First-principles data

Crystal & Case & Theory & Closest rhodium–fluorine distance, charge state -4 [Å] & Rh off-site displacement, q = -4 [Å] & Closest rhodium–calcium distance, charge state -5 [Å] & Rh off-site displacement, q = -5 [Å] \\
\hline
alpha-CaF$_{2}$ & Rh$_\text{Ca}$ & DD-RSH-CAM & 2.49 & 1.11 & 2.62 & 1.22 \\